First-principles data

Formula  Space group  Functional  Remark  Result
TaNbW6  Cmmm, No. 65  DFT-r2SCAN  -  elastic constant (C44) 152 GPa; elastic constant (C55) 115 GPa; elastic constant (C66) 115 GPa
K3UI2Br6  C2/m  r2SCAN+U  -  magnetisation 0.023 T
Gd2CoGa8  P4/mmm, No. 123  DFT-r2SCAN  -  resistivity times mean free path along worst axis 36.3 ×10⁻¹⁶ Ω m²
Th3Pt4  R-3, No. 148  DFT-r2SCAN  -  mean Bader charge (Th) 1.88 e; mean Bader charge (Pt) -1.41 e
LaRuGa4  Cmcm, No. 63  DFT-r2SCAN  -  electrons per atom (filled shells, Ga 4s) 1.1; band centre from the Fermi level (filled shells, Ga 4s) -6.12 eV; electrons per atom (filled shells, Ga 4p) 1.9; band centre from the Fermi level (filled shells, Ga 4p) -3.11 eV
C5H9N2O8Yb  C2221, No. 20  r2SCAN+rVV10 shifted to the HSE06 gap  -  refractive index at long wavelengths 1.53; electronic permittivity 2.36; refractive index at 589 nm 1.55; birefringence at long wavelengths 0.052; birefringence at 589 nm 0.054; Abbe number 69
SrPd2Al5  Immm, No. 71  DFT-r2SCAN  -  reflectance (450 nm) 57 %; reflectance (550 nm) 53 %; reflectance (633 nm) 56 %; reflectance (650 nm) 56 %
SmPS4  I41/acd, No. 142  DFT-HSE06  4f levels left out  calculated band gap 3.3 eV
C7H8Br2  P-1, No. 2  r2SCAN+rVV10  -  electron effective mass 3.10 m_e
CaCu2O3  Cmmm  DFT-HSE06  -  calculated band gap 3.0 eV
NaSr2PuO6  P21/c, No. 14  r2SCAN+U  -  calculated band gap 2.3 eV
Ca2Rh3Ga  R-3m, No. 166  DFT-r2SCAN  -  resistivity times mean free path along worst axis 17.4 ×10⁻¹⁶ Ω m²